Crystal; Symmetry; System; Functional; Result
Pt₄S₃Se₃Te₂; P1, triclinic; Bi-on-Te substitution (site 1 of 2), sublattice concentration 1/4; r2SCAN+D3(BJ); near-Fermi-level density of states (DOS, window half-width ≈ 0.4 eV) 0.313 states/eV per atom
MgLa₇; Fm3̄m, cubic; neutral La-on-Mg antisite, Mg-rich environment, 32 atoms per supercell; SevenNet-0 (machine-learned potential); energy of formation 0.04 eV